Calculated properties

compound  system  method  remark  result
low-cristobalite SiO₂(101) (single-silanol coverage: 4.9 nm⁻²)  band of the O-H stretch of weakly hydrogen-bonded OH bonded to Si (the lower in wavenumber of 2 such; one mode per cell) at the reacting site before the step O-H* + HfCp(NMe2)3 → O-Hf(NMe2)3* + CpH, 1.6 nm² cell  rev-vdW-DF2  not checked against measurements  infrared intensity I⊥ (per cell, field perpendicular to the surface plane) 17 km/mol
clean Si(111)-2×2 with adatoms  band of the antisymmetric deformation of GeH3 bonded to Si (4 modes per cell) at the reacting site after the step Ge2H6(g) → GeH3* + GeH3* (at an adatom and the nearest rest atom (bare Si and bare Si)), 1.5 nm² cell  GGA-PBEsol  not checked against measurements; the product may have lower forms; rough, from few k-points  IR intensity per cell summed over both in-plane directions 190 km/mol
clean Ir(111)  band of the Ir-C stretch of CH2 bonded to C and Ir (one mode per cell) at the reacting site before the step Et* + H* → C2H6 (earlier: C2H6 dissociates at a bond to H), 1.0 nm² cell  r²SCAN+rVV10  not checked against measurements  infrared intensity I⊥ (per cell, field perpendicular to the surface plane) 0.5 km/mol
bare Ru(0001)  band of the bend of CH bonded to two C and Ru (mixed with the C-C stretch of CH bonded to two C and Ru; the highest in wavenumber of 6 such; 2 modes per cell) at the reacting site after the step RuCp2 → C10H9Ru* + H* (RuCp2 dissociates at a C-H bond of a ring), 1.0 nm² cell  rev-vdW-DF2  not checked against measurements; the product may have lower forms  infrared intensity I⊥ (per cell, field perpendicular to the surface plane) 0.4 km/mol
OH/H-terminated Ge(100)-(2×1) (one of each per dimer, all OH on the same side of the dimer row)  band of the O-H stretch of OH bonded to Ge (one mode per cell) at the reacting site after the step O-H* + HfCl4 → O-HfCl3* + HCl, 1.3 nm² cell  GGA-PBEsol  not checked against measurements; the product may have lower forms  infrared intensity I⊥ (per cell, field perpendicular to the surface plane) 21 km/mol
hydroxylated monoclinic HfO2(-111), with 2.3 terminal OH and 2.3 bridging OH per nm²  band of the skeletal bend at C bonded to two C and N (mixed with the skeletal bend at CH bonded to two C; the 2nd highest in wavenumber of 3 such; one mode per cell) at the reacting site after the step OH* + aniline → NHPh* + H2O, 1.3 nm² cell  r²SCAN+rVV10  not checked against measurements; the product may have lower forms  infrared intensity I⊥ (per cell, field perpendicular to the surface plane) 9.5 km/mol
β-Si₃N₄(0001) covered with NH₂ (6.0 nm⁻²) and NH (6.0 nm⁻²)  band of the N-H stretch of hydrogen-bonded NH2 bonded to Si (the higher in wavenumber of 2 such; one mode per cell) at the reacting site before the step N-H* + N-Hf(NH2)3* → (N)2Hf(NH2)2* + NH3 (earlier: HfCl4 binds at N-H and loses Cl as HCl, then NH3 replaces the grafted group's Cl with NH2, releasing HCl (three times)), 1.5 nm² cell  r²SCAN+rVV10  not checked against measurements  infrared intensity I⊥ (per cell, field perpendicular to the surface plane) 28 km/mol
a-InGaZnO₄ with 6.9 surface OH sites per nm²  band of the bend of OH bonded to Ga and In (one mode per cell) at the reacting site after the step O-H* + O-SiMe2(NMe2)* → (O)2SiMe2* + HNMe2 (earlier: SiMe2(NMe2)2 binds at O-H and loses NMe2 as HNMe2), 1.2 nm² cell  GGA-PBEsol  not checked against measurements; one small patch, and a learned potential made the glass; the product may have lower forms; rough, from few k-points  IR intensity per cell summed over both in-plane directions 53 km/mol
clean Mo(110)  band of the N-H stretch of NH bonded to C and two Mo (one mode per cell) at the reacting site after the step aniline → NHPh* + H* (aniline dissociates at a bond to H), 1.1 nm² cell  GGA-PBEsol  not checked against measurements; the product may have lower forms  infrared intensity I⊥ (per cell, field perpendicular to the surface plane) 0.5 km/mol